{"compound": "Pu₂RuOsB₈", "space_group": "Amm2", "method": "DFT-PBEsol", "remark": "not the ground state", "average distance between Ru and its 10 nearest neighbours [Å]": 2.316}